With r²SCAN+SOC, we obtain for V_La^{0} in La2Ir4GeAs3 (P-4m2) (30-atom simulation cell) a density of states within about 0.4 eV of the Fermi energy of 0.509 states/eV per atom.
With DFT (PBEsol), we obtain for the (11-20) face of MgPb2SSe2 (P3m1) (thickness t = 10.2 Å) a calculated direct band gap of 1.132 eV.
With DFT (PBEsol), we obtain for Ag2Au2AsF (Fdd2) a shear modulus (VRH average) of 8.13 GPa, an aggregate Young's modulus Y (VRH) of 23.60 GPa, a Poisson's ratio (Hill) of 0.452, a polycrystalline longitudinal sound velocity of 2.924 km s⁻¹, a polycrystalline shear wave velocity of 0.864 km s⁻¹ and a Debye temperature (elastic) of 112.1 K.
With r²SCAN+SOC, we obtain for Ag_Cu in CuAl7 (Fm-3m) (dopant: Ag, 12.5%) (remark: doubtful: the k-mesh, or the interpolation on it, may be too coarse) a density of states within about 0.4 eV of the Fermi energy of 0.343 states/eV per atom.
Calculations on Bi4Sb2SeTe8 (Cm) with SevenNet-0+D3(BJ) (machine-learned potential) yield a shear modulus (VRH average) of 12.03 GPa, an aggregate Young's modulus Y (VRH) of 32.84 GPa and a Poisson's ratio (Hill) of 0.365.
Calculations on Bi_Cd in chalcopyrite cadmium tin arsenide (I-42d) (1 out of 8) with vdW-DF-cx (remark: doubtful: it includes the strain energy of another functional's geometry) yield an energy of substitution of 1.43 eV.
With HSE06 hybrid DFT, we obtain for Nb6Co2BiSb (Pm) a calculated bandgap of 0.00 eV.
Calculations on Al_Ga^{0} (site 4 of 5) in Ga5Al2P4Sb3 (Cm) (42-atom host supercell, chemical potentials taken from the elemental phases) with r2SCAN meta-GGA yield a defect formation enthalpy ΔHf of -0.10 eV.
Calculations on a sheet of VTe2H (R3m) (3 layers) with TASK yield a hole conductivity effective mass (directional harmonic mean) of 0.344 m_e.
With r2SCAN meta-GGA, we obtain for Ba3Sr3Ca8 (P-1) a lattice parameter a of 5.859 Å, a unit cell dimension b of 11.01 Å and a cell length c of 12.45 Å.
Calculations on V_Co^{0} in TiIrCoAl (P4mm) (32-atom simulation cell) with HSE06 hybrid DFT yield a spin polarization around the Fermi energy of 75.94 % and a max. atomic spin moment ms of 1.581 μB.
Calculations on a 2D form of Hf2NbTe6 (C2/m) (2-layer-thick film) with r2SCAN meta-GGA yield a density of states within about 0.2 eV of the Fermi energy of 0.462 states/eV per atom.
Calculations on NbTe5 (Cmcm) with HSE06+D3(BJ) yield a density of states within about 0.4 eV of the Fermi energy of 0.345 states/eV per atom.
Calculations on V_Nb^{0} (site 4 of 5) in TaNb14Mo (P4/mmm) (32-atom simulation cell) with r2SCAN meta-GGA yield a mean outward relaxation of the nearest neighbours around the defect of -0.136 Å and a maximum change in position of a host atom of 0.136 Å.
Calculations on monoclinic indium vanadate (C2/m) with HSE06 hybrid DFT yield a calculated largest gap near EF of 4.535 eV and a calculated occupied-unoccupied gap of 4.535 eV.
With r²SCAN+D3(BJ)-ATM+SOC, we obtain for Cd3Zn2S3Te2 (Cm) an electron effective mass m* of 0.13 m_e.
With mBEEF, we obtain for V_Ga^{0} in MnGaAl (P42/mmc) (24-atom host supercell, chemical potentials taken from the elemental phases) (remark: doubtful: it includes the strain energy of another functional's geometry) a defect formation enthalpy ΔHf of 2.45 eV.
Calculations on La_Sr in double perovskite Sr2CoNbO6 (Fm-3m) (1 out of 8) with WC (remark: doubtful: the cells may be in different spin or electronic states, so their differences needn't come from the stated change) yield a calculated largest gap near EF of 0.912 eV and a calculated occupied-unoccupied gap of 0.000 eV.
Calculations on N_O (3-fold site) in PdAgO3 (Cmmm) (1 out of 18) with MACE-MPA-0 (machine-learned potential) yield an energy of substitution of 3.04 eV.
With rVV10, we obtain for a sheet of MgSnGe2O6 (R3) (3 layers) (remark: doubtful) an ionization energy of 5.35 eV.
With AM05, we obtain for V_Mg^{0} (2-fold site) in Mg7Au2In (I4/mmm) (50-atom simulation cell) (remark: doubtful: a label or description may not fit the structure that was computed) a density of states within about 0.4 eV of the Fermi energy of 0.378 states/eV per atom.
With DFT-LDA, we obtain for the (110) surface of TiNiCuAl (F-43m) (4.2 Å film) a work function of 4.61 eV.
With DFT (PBEsol), we obtain for Li4SrBi2 (R-3m) a calculated direct band gap of 0.783 eV.
Calculations on the (100) face of Zr4TiIn3 (I4/mmm) (thickness t = 10.8 Å) with HSE03 yield a density of states within about 0.2 eV of the Fermi energy of 0.795 states/eV per atom.
Calculations on trirutile MgBi2O6 with HSE06 hybrid DFT yield a calculated direct band gap of 1.213 eV. Experimentally, it has an optical gap of 1.8 eV (diffuse reflectance).
Calculations on NiSn3 (P63/m) with HSE06 hybrid DFT (remark: doubtful: it includes the strain energy of another functional's geometry) yield an E_form of -0.01 eV per atom.
With MS1, we obtain for ordered TiTaGe1.5Si2.5 (C2) a density of states within about 0.4 eV of the Fermi energy of 0.304 states/eV per atom.
Calculations on the (110) face of NiAgAl2 (P4/mmm) (thickness t = 6.1 Å) with r2SCAN meta-GGA yield an average nearest-neighbor distance of 2.525 Å, a geometric slab thickness excluding atomic radii of 4.277 Å and a shortest interatomic distance of 2.370 Å.
With r2SCAN meta-GGA, we obtain for Sb substituting for Mg (site 1 of 2) in Mg2WMoO6 (R3) (1 in 8) a density of states within about 0.4 eV of the Fermi energy of 0.189 states/eV per atom, a spin polarization around the Fermi energy of -86.86 %, a total spin moment per cell of 7 μB and a max. atomic spin moment ms of 1.786 μB.
With r2SCAN meta-GGA, we obtain for W_Hf in HfCo4Ga3 (P4/mmm) (1 out of 4) a lattice parameter a of 4.135 Å, a cell length c of 5.815 Å, an average distance from the dopant site to its 14 nearest neighbors of 2.683 Å and a ΔV/V (per-atom volumes) of 0.444 %.
With r2SCAN meta-GGA, we obtain for the (110) face of Y4PtIn3 (P4/mmm) (thickness t = 7.5 Å) an average nearest-neighbor distance of 3.128 Å, a geometric slab thickness excluding atomic radii of 5.073 Å and a shortest interatomic distance of 2.790 Å.
Calculations on In_Si in monoclinic Pt3Si (1 out of 8) with PET-OMAD-S (machine-learned potential) yield an energy of substitution of 1.32 eV.